Calculated properties

Compound & Space group & Case & Functional & E$_{vac}$ − E$_{VBM}$ [eV] \\
\hline
SnSb$_{2}$Te$_{4}$ & No. 166 & isolated sheet, 1 layer & LDA & 5.2 \\
2H-SiC & P63mc & (11-20) surface, 12.3 Å film, hydrogen-capped & LDA & 5.2 \\
HfS2 & - & neutral Hf vacancy in a sheet, 36-atom cell & PBE & 6.4 \\
(001)-oriented BaLa$_{2}$ZrO$_{6}$ surface & No. 14 & 6.0 Å film & PBE & 4.4 \\